- Y5Pd2Ag in I4/mcm, tetragonal: DFT-r2SCAN V/N 25.4 Å³ per atom
- Dy2Fe12P7 in Pm, monoclinic: DFT-r2SCAN V/N 12.8 Å³ per atom